First-principles data

O-covered Mo(110) (0.50 ML, threefold sites, 2×1), surface Mo atom (bonded to 2 O and 10 Mo, and to N of the adsorbate; 1.0 Å below the adsorbate-free surface's top heavy atom) beside intact adsorbed Ti(NMe2)4, surface coverage 0.89 nm⁻² by r²SCAN ΔSCF on r²SCAN+rVV10 geometries (remark: its lab check passed, but had no case like this; at best metastable, as a reacted form is lower) => Mo 3d5/2 binding energy (referenced to the Fermi level, calibrated to one measured line) 228.35 eV, Mo 3d5/2 core-level shift with respect to the substrate line 0.45 eV, initial-state contribution to the Mo 3d5/2 core-level shift relative to the substrate peak 0.52 eV, final-state component of the Mo 3d5/2 CLS (referenced to the substrate line) -0.07 eV